Computed values

Task: estimate the vdW-DF-C09 result for SiV2MoO10 (#81).
Answer: formation energy per atom -2.36 eV per atom